Computed values

formula, space group, case, method, mean distance to the nearest neighbour [Å], distance between the film's outermost nuclei [Å], shortest distance between two atoms [Å]
(001)-oriented KAs surface, P2_12_12_1, 11.5 Å film, HSE06, 2.883, 10.52, 2.485